With SevenNet-0 (machine-learned potential), we obtain for Nb₆TlIn (space group Pm-3) (superlattice with 1/1 periodicity) a volume of 19.1 A^3/atom.

Calculations on ordered Si₀.₅Ge₀.₅O₂ (space group I-4) (superlattice with 1/1 periodicity) with r2SCAN (remark: doubtful: two programs disagree under PBEsol) yield a directional harmonic mean hole mass ⟨1/mh*⟩⁻¹ of 4.971 m_0.

Calculations on MgFePt₂ (space group Pmmm) with OFR2 yield a DOS within ~0.4 eV of EF of 0.518 states/eV per atom, a spin polarization near EF of -50.43 % and a maximum spin magnetic moment on a single atom of 3.158 μ_B.

Calculations on MnAsTe2 (space group R-3m) (1 + 1 superlattice) with r2SCAN+SOC yield a magnetic moment per atom of 1.14 μB per atom.

Calculations on NbPt2 (space group Immm) with HSE06 yield a DOS within ~0.4 eV of EF of 0.437 states/eV per atom.

Calculations on a sheet of Ni3GaTe2 with LDA yield a calculated E_gap of 0.00 eV.

Calculations on Hf₂Ti₂PdCu (space group Cmmm) (superlattice with 1/1 periodicity) with MACE-MPA-0 (machine-learned potential) yield a volume of 17.5 A^3/atom.

With LDA, we obtain for Fe₃Ge (space group Pm-3n) a magnetic moment per atom of 1.50 μB per atom. When Fe3Ge (ε (hexagonal), P63/mmc) is measured, the saturation moment per atom is 1.65 μB.